Computed values

AlGa2InSb4 in Pmm2, neutral aluminum-on-gallium antisite (site 1 of 2), biaxially strained by -2.25% in the (100) plane (tetragonal {100}), cell of 32 atoms, relative to the elemental phases; PET-OMat-S (machine-learned potential); ΔE_f: 0.00 eV
BiSb3Te6 in Cm, neutral tellurium vacancy (site 4 of 6), relative to the pure elements, supercell of 30 atoms; LDA (remark: doubtful: it includes the strain energy of another functional's geometry); ΔE_f: 1.69 eV
SnMg2SiAs4 in C2, neutral silicon-on-tin antisite, in-plane strain: -3% biaxial, plane: (110), cell size: 32 atoms, μ_i = μ_i(pure element); PET-OMat-S (machine-learned potential); ΔE_f: -0.14 eV
Ni4GeSi3 in Pm, neutral Si-on-Ge antisite, 32-atom cell, from the pure elements; r²SCAN+rVV10 (remark: doubtful: it includes the strain energy of another functional's geometry); ΔE_f: -0.35 eV
Al3NO3 in R-3m, neutral aluminum vacancy (next to 1 N and 3 O), relative to the pure elements, supercell of 28 atoms; PBEsol; ΔE_f: 10.51 eV
SiGe in R3m, neutral germanium vacancy (next to 1 Ge and 3 Si), Ge-rich environment, 32 atoms per supercell; r2SCAN (remark: doubtful: it includes the strain energy of another functional's geometry); ΔE_f: 3.65 eV
niobium monophosphide in I41md, neutral phosphorus vacancy, P-rich environment, 36 atoms per supercell; WC (remark: doubtful: it includes the strain energy of another functional's geometry); ΔE_f: 4.28 eV
yttrium monoaluminate in Imma, neutral oxygen vacancy (5-fold site), relative to the pure elements, supercell of 40 atoms; optB88-vdW (remark: doubtful: it includes the strain energy of another functional's geometry); ΔE_f: 7.07 eV
thallium bismuth disulfide in R-3m, neutral sulfur vacancy, relative to the pure elements, supercell of 28 atoms; PBEsol; ΔE_f: 1.75 eV
Al2GaIn3N6 in P3m1, neutral interstitial hydrogen, relative to the pure elements, supercell of 36 atoms; r2SCAN; ΔE_f: 1.91 eV
SnGe3 in P63mc, neutral germanium-on-tin antisite, Sn-rich environment, 32 atoms per supercell; PBE (remark: doubtful: it includes the strain energy of another functional's geometry); ΔE_f: -0.38 eV
GeBiSbTe4 in R3m, neutral antimony-on-bismuth antisite, relative to the pure elements, supercell of 28 atoms; LDA (remark: doubtful: it includes the strain energy of another functional's geometry); ΔE_f: 0.27 eV